Simulation summary

According to DFT (PBEsol), Hf2Ta2CN3 [P4mm] has an electronic density of states near the Fermi level (within about 0.2 eV) of 0.318 states/eV per atom, a G_Hill of 174.4 GPa, a Hill-averaged Young's modulus of 440.0 GPa, a C11 of 545.3 GPa, a C12 of 279.4 GPa and a C13 of 125.6 GPa.
At the DFT (r2SCAN) level, tetragonal CaPt2BP [I4mm] shows an electronic density of states near the Fermi level (within about 0.2 eV) of 0.399 states/eV per atom, an unscreened plasma energy averaged over polarisation directions of 3.059 eV, a ħω_p,ab of 2.350 eV, a Drude plasma energy ħω_p along the c axis of 4.127 eV, a (ρλ)_avg over directions of 23.70 10⁻¹⁶ Ω m² and an in-plane ρ_0 × λ (⊥ c) of 35.89 10⁻¹⁶ Ω m².
At the WC level, cubic NbFe5 [F-43m] (at 6 GPa) shows an electronic density of states near the Fermi level (within about 0.2 eV) of 1.141 states/eV per atom, a spin polarisation of the electronic states near the Fermi level of -45.70 % and a max. atomic spin moment m_s of 2.731 Bohr magnetons.
According to DFT (r2SCAN), MoTiSiGe3 [C2] (-2.25% biaxial strain in the (010) plane, other dimensions held) has an electronic density of states near the Fermi level (within about 0.2 eV) of 0.339 states/eV per atom, an elastic strain energy of 22.06 meV per atom and an avg. in-plane stress (+ = tension) of -11.27 GPa.
At the hybrid DFT (HSE06) level, hexagonal HfCuSn [P6_3mc] shows an electronic density of states near the Fermi level (within about 0.2 eV) of 0.233 states/eV per atom.
At the hybrid DFT (HSE06) level, tetragonal RuRh3Al4 [P4/mmm] (on the lattice of RuCo3Al4) shows an electronic density of states near the Fermi level (within about 0.2 eV) of 0.125 states/eV per atom.
At the AM05 level, hexagonal ZnCu6Si [P-6m2] shows an electronic density of states near the Fermi level (within about 0.2 eV) of 0.291 states/eV per atom.
At the BEEF-vdW level, Mo2IrRh [P4/mmm] shows an electronic density of states near the Fermi level (within about 0.2 eV) of 0.569 states/eV per atom and an avg. Fermi velocity v_F of 6.493 10⁵ m/s.